Calculated properties

| Compound | Space group | Method | Maximum local magnetic moment [Bohr magnetons] | Saturation magnetization [T] | Energy of the lowest non-ferromagnetic order relative to the ferromagnetic state [meV per magnetic atom] | lab value |
|---|---|---|---|---|---|---|
| Fe2O3 | P-1 | DFT-r2SCAN | 3.81 | 0.00 | -287 | Fe2O3 (α, corundum, R-3c): ordered moment 5 μB (for Fe, approximate, neutron diffraction); Fe2O3 (γ, spinel, Fd-3m): saturation magnetisation 0.52 T (293 K) |